Computed values

* Sc2AlGaO6 in Cm, no. 8: PBEsol mean distance from the Sc site to its first shell of neighbours 2.063 Å
* Sc4N3F3 in C2, no. 5: PBEsol mean distance from the Sc site to its first shell of neighbours 2.149 Å
* La2Sc2N3F3 in Pm, no. 6: r²SCAN mean distance from the Sc site to its first shell of neighbours 2.379 Å